DFT results

With HSE06 on r2SCAN geometries, we obtain for an O atom (bonded to 2 In, 1 Ga and 1 Zn at 1.86 to 2.19 Å) in a-InGaZnO4 (low density, 5.24 g/cc) (non-defective cell, melt-quench realization 5) (remark: such values missed their lab check; a learned potential made the glass) a quadrupole coupling C_Q of ¹⁷O of 3.27 MHz.